{"formula": "Sr2WO5", "sg": "C2, No. 5", "xc": "GGA-PBEsol", "bulk modulus B [GPa]": 63}
{"formula": "LiFeTi2O6", "sg": "R3", "xc": "r²SCAN", "remark": "not the ground state", "bulk modulus B [GPa]": 163}
{"formula": "CuIrS2", "sg": "P21/m", "xc": "GGA-PBEsol", "bulk modulus B [GPa]": 124}
{"formula": "ZnSiSbAs", "sg": "I212121, No. 24", "xc": "PBEsol+U", "bulk modulus B [GPa]": 64}
{"formula": "OsRuFe2P4", "sg": "Pm, No. 6", "xc": "r²SCAN", "bulk modulus B [GPa]": 220}
{"formula": "Zr4Zn6Al3Sn3", "sg": "Fmmm, No. 69", "xc": "SevenNet-l3i5 (machine-learned potential)", "bulk modulus B [GPa]": 85}
{"formula": "Ba2MgAs2", "sg": "Cmc21, No. 36", "xc": "MACE-MPA-0 (machine-learned potential)", "bulk modulus B [GPa]": 33}
{"formula": "Cu2Au7", "sg": "P-31m, No. 162", "xc": "PET-OMAD-S (machine-learned potential)", "bulk modulus B [GPa]": 159}
{"formula": "RuC2", "sg": "Pmmn", "xc": "HSE", "bulk modulus B [GPa]": 248}
{"formula": "NbV5C4", "sg": "P4/m, No. 83", "xc": "GGA-PBEsol", "bulk modulus B [GPa]": 296}
{"formula": "Y2Al3S6", "sg": "C2, No. 5", "xc": "PET-MAD-S 1.6 (machine-learned potential)", "bulk modulus B [GPa]": 55}
{"formula": "RhAuIn4", "sg": "P4/mmm, No. 123", "xc": "SevenNet-0 (machine-learned potential)", "bulk modulus B [GPa]": 70}
{"formula": "CaNi2Cu4", "sg": "I4/mmm, No. 139", "xc": "GGA-PBEsol", "bulk modulus B [GPa]": 130}
{"formula": "SrMg3Cu", "sg": "P21/m, No. 11", "xc": "MACE-MPA-0 (machine-learned potential)", "bulk modulus B [GPa]": 29}
{"formula": "NiRhAl4", "sg": "P4/mmm, No. 123", "xc": "r²SCAN", "bulk modulus B [GPa]": 128}
{"formula": "BaZrP2", "sg": "C2/m", "xc": "r²SCAN", "bulk modulus B [GPa]": 75}
{"formula": "LaAlPb2", "sg": "P-3m1", "xc": "SevenNet-0 (machine-learned potential)", "bulk modulus B [GPa]": 41}
{"formula": "NbAu2Ag", "sg": "R3m, No. 160", "xc": "MACE-MPA-0 (machine-learned potential)", "bulk modulus B [GPa]": 125}
{"formula": "HfZr2Cr2N5", "sg": "C2/m", "xc": "r²SCAN", "bulk modulus B [GPa]": 233}
{"formula": "Co3Ni", "sg": "Pmmn, No. 59", "xc": "GGA-PBEsol", "bulk modulus B [GPa]": 244}
{"formula": "Hf2PtS4Se2", "sg": "P3m1, No. 156", "xc": "BEEF-vdW", "bulk modulus B [GPa]": 27}
{"formula": "TiIr2", "sg": "Fd-3m, No. 227", "xc": "MACE-MPA-0 (machine-learned potential)", "bulk modulus B [GPa]": 226}
{"formula": "RuFeCoGa", "sg": "F-43m, No. 216", "xc": "optPBE-vdW", "bulk modulus B [GPa]": 192}
{"formula": "TaCu2Co3Al3", "sg": "Amm2, No. 38", "xc": "EAM (force field)", "remark": "doubtful: it relaxed to a cell whose proportions differ from the given one's by over 8%", "bulk modulus B [GPa]": 96}